Calculated properties

Sn2CdBeSbAs3 [Cm] | DFT-LDA (remark: doubtful: it includes the strain energy of another functional's geometry) | enthalpy of mixing ΔH_mix from the I-42m end members BeCdSn2As4 and BeCdSn2Sb4 11.40 meV per atom